First-principles data

[DFT (r2SCAN)] BaLa2Ir intermetallic (space group R3m): states at the Fermi level per eV per atom of its element (Ba 5d) = 0.81, states at the Fermi level per eV per atom of its element (La 5d) = 0.63, states at the Fermi level per eV per atom of its element (La 4f) = 0.053, states at the Fermi level per eV per atom of its element (Ir 5d) = 0.060
[r²SCAN+rVV10] Sr8NiCu2 (space group C2/m): states at the Fermi level per eV per atom of its element (Sr 4d) = 0.57, states at the Fermi level per eV per atom of its element (Ni 3d) = 0.12, states at the Fermi level per eV per atom of its element (Cu 3d) = 0.036
[DFT (r2SCAN)] CrNi5 (space group Amm2): states at the Fermi level per eV per atom of its element (Cr 3d) = 0.88, states at the Fermi level per eV per atom of its element (Ni 3d) = 1.30
[DFT (r2SCAN)] calcium platinum silicide Ca3Pt6Si2 (space group Im-3m): states at the Fermi level per eV per atom of its element (Ca 3d) = 0.17, states at the Fermi level per eV per atom of its element (Pt 5d) = 0.19, states at the Fermi level per eV per atom of its element (Si 3p) = 0.37
[r²SCAN+rVV10] rubidium cerium selenide RbCe2Se6 (space group Immm): states at the Fermi level per eV per atom of its element (Ce 5d) = 0.037, states at the Fermi level per eV per atom of its element (Ce 4f) = 3.03, states at the Fermi level per eV per atom of its element (Se 4p) = 0.027
[DFT (r2SCAN)] barium platinum sulfide Ba6PtS (space group R-3): states at the Fermi level per eV per atom of its element (Ba 5d) = 0.37, states at the Fermi level per eV per atom of its element (Pt 5d) = 0.045, states at the Fermi level per eV per atom of its element (S 3p) = 0.059
[DFT (r2SCAN)] NiPt3 (space group Pmm2): states at the Fermi level per eV per atom of its element (Ni 3d) = 1.04, states at the Fermi level per eV per atom of its element (Pt 5d) = 1.03
[DFT (r2SCAN)] barium rhodium phosphide Ba6RhP (space group R-3): states at the Fermi level per eV per atom of its element (Ba 5d) = 0.47, states at the Fermi level per eV per atom of its element (Rh 4d) = 0.071, states at the Fermi level per eV per atom of its element (P 3p) = 0.19
[DFT (r2SCAN)] Gd2CoGe2 (space group C2/m): states at the Fermi level per eV per atom of its element (Gd 5d) = 0.52, states at the Fermi level per eV per atom of its element (Gd 4f) = 0.020, states at the Fermi level per eV per atom of its element (Co 3d) = 1.05, states at the Fermi level per eV per atom of its element (Ge 4s) = 0.013, states at the Fermi level per eV per atom of its element (Ge 4p) = 0.21
[DFT (r2SCAN)] Ta2Ru3Sn (space group Pmmm): states at the Fermi level per eV per atom of its element (Ta 5d) = 0.75, states at the Fermi level per eV per atom of its element (Ru 4d) = 0.64, states at the Fermi level per eV per atom of its element (Sn 5s) = 0.042, states at the Fermi level per eV per atom of its element (Sn 5p) = 0.15
[DFT (r2SCAN)] NiMoAsO (space group Pmmn): states at the Fermi level per eV per atom of its element (Mo 4d) = 0.79, states at the Fermi level per eV per atom of its element (Ni 3d) = 0.45, states at the Fermi level per eV per atom of its element (As 4s) = 0.042, states at the Fermi level per eV per atom of its element (As 4p) = 0.17, states at the Fermi level per eV per atom of its element (O 2p) = 0.077
[DFT (r2SCAN)] Ti2CoAl (space group I4/mmm): states at the Fermi level per eV per atom of its element (Ti 3d) = 0.84, states at the Fermi level per eV per atom of its element (Co 3d) = 0.38, states at the Fermi level per eV per atom of its element (Al 3p) = 0.23